{"compound": "Cd2BiCl", "space_group": "P-6m2", "method": "PET-OMat-S (machine-learned potential)", "lowest zone-center optical phonon frequency (negative if imaginary) [cm^-1]": -34.40}
{"compound": "TiMo", "space_group": "Cmmm", "system": "+3% uniaxial strain along [001]", "method": "EAM (force field)", "remark": "doubtful: it relaxed to a cell whose proportions differ from the given one's by over 8%", "lowest zone-center optical phonon frequency (negative if imaginary) [cm^-1]": 98.25}
{"compound": "ZrTaCN", "space_group": "P4/mmm", "method": "MACE-MPA-0 (machine-learned potential)", "lowest zone-center optical phonon frequency (negative if imaginary) [cm^-1]": 129.9}
{"compound": "cubic ordered HgTe₀.₇₅Se₀.₂₅", "space_group": "P4̄3m", "method": "PET-OMat-S+D3(BJ) (machine-learned potential)", "lowest zone-center optical phonon frequency (negative if imaginary) [cm^-1]": 10.37}
{"compound": "Li2NbBiO6", "space_group": "R-3", "system": "-3% biaxial strain in the (11-20) plane", "method": "PET-MAD-S 1.6 (machine-learned potential)", "lowest zone-center optical phonon frequency (negative if imaginary) [cm^-1]": -57.42}
{"compound": "wurtzite InP", "space_group": "P6₃mc", "system": "+1.6% [11̄00] uniaxial strain, lateral dimensions fixed", "method": "GFN1-xTB (tight binding)", "lowest zone-center optical phonon frequency (negative if imaginary) [cm^-1]": 47.66}
{"compound": "wurtzite AsIn", "space_group": "P6₃mc", "system": "(0001) plane strained biaxially by -3%, remaining dimensions unchanged", "method": "PBEsol", "lowest zone-center optical phonon frequency (negative if imaginary) [cm^-1]": 34.49}
{"compound": "monoclinic Al₂As₄In₃Sb", "space_group": "Cm", "method": "PBEsol", "lowest zone-center optical phonon frequency (negative if imaginary) [cm^-1]": 45.33}
{"compound": "monoclinic Ge₄NbPbSi₂", "space_group": "Pm", "method": "SevenNet-l3i5 (machine-learned potential)", "lowest zone-center optical phonon frequency (negative if imaginary) [cm^-1]": 37.12}
{"compound": "monoclinic CdMg₂O₆Zn₃", "space_group": "Cm", "system": "under uniaxial strain of -1.5% in the [001] direction", "method": "PBEsol", "lowest zone-center optical phonon frequency (negative if imaginary) [cm^-1]": 60.36}
{"compound": "Sr2TaSnO6", "space_group": "P4/mmm", "method": "SevenNet-0 (machine-learned potential)", "lowest zone-center optical phonon frequency (negative if imaginary) [cm^-1]": 34.79}
{"compound": "PtNi3Ge4", "space_group": "Pmc21", "method": "SevenNet-0 (machine-learned potential)", "lowest zone-center optical phonon frequency (negative if imaginary) [cm^-1]": 46.65}
{"compound": "zinc-blende GaN", "space_group": "F-43m", "system": "+1.5% uniaxial strain along [111], other dimensions held", "method": "GFN1-xTB (tight binding)", "lowest zone-center optical phonon frequency (negative if imaginary) [cm^-1]": 394.5}
{"compound": "cubic AsGePd", "space_group": "F4̄3m", "system": "lattice fixed to that of NiGeAs", "method": "LDA", "lowest zone-center optical phonon frequency (negative if imaginary) [cm^-1]": 200.2}
{"compound": "Mg4SSeTe2", "space_group": "P-42m", "system": "+1% biaxial strain in the (001) plane", "method": "PBEsol", "lowest zone-center optical phonon frequency (negative if imaginary) [cm^-1]": 55.33, "relative permittivity εr (electronic contribution, averaged over directions)": 5.150, "polarization-averaged long-wavelength refractive index": 2.269}
{"compound": "B2 CoAl", "space_group": "Pm-3m", "system": "-1% biaxial strain in the (001) plane", "method": "PET-OMat-S (machine-learned potential)", "lowest zone-center optical phonon frequency (negative if imaginary) [cm^-1]": 330.7}
{"compound": "Sr2HfPbO6", "space_group": "Fm-3m", "method": "SevenNet-0 (machine-learned potential)", "lowest zone-center optical phonon frequency (negative if imaginary) [cm^-1]": -175.5}
{"compound": "trigonal CrRe₂", "space_group": "P3̄m1", "method": "MACE-MPA-0 (machine-learned potential)", "lowest zone-center optical phonon frequency (negative if imaginary) [cm^-1]": 59.54}
{"compound": "Hf3S5Se", "system": "sheet, +1.5% biaxial strain in its plane", "method": "PBEsol", "lowest zone-center optical phonon frequency (negative if imaginary) [cm^-1]": 51.11}
{"compound": "xenotime-type O₄PSc", "system": "+2% biaxial strain parallel to (001)", "method": "PBE", "lowest zone-center optical phonon frequency (negative if imaginary) [cm^-1]": 134.4, "relative permittivity εr (electronic contribution, averaged over directions)": 3.753, "polarization-averaged long-wavelength refractive index": 1.937, "linear birefringence (e-ray index minus o-ray index)": 0.180}
{"compound": "tetragonal Al₄BaSi₃", "space_group": "P4/mmm", "method": "PBE", "lowest zone-center optical phonon frequency (negative if imaginary) [cm^-1]": 62.97}
{"compound": "trigonal Al₄SSe₂Te", "space_group": "P3m1", "method": "PET-MAD-S 1.6+D3(BJ) (machine-learned potential)", "lowest zone-center optical phonon frequency (negative if imaginary) [cm^-1]": 21.50}
{"compound": "monoclinic AsBi₃SeTe₅", "space_group": "Cm", "method": "GFN1-xTB (tight binding)", "lowest zone-center optical phonon frequency (negative if imaginary) [cm^-1]": -34.93}
{"compound": "3R-MoSSe", "system": "-3% biaxial strain parallel to (0001)", "method": "MACE-MPA-0+D3(BJ) (machine-learned potential)", "lowest zone-center optical phonon frequency (negative if imaginary) [cm^-1]": 202.8}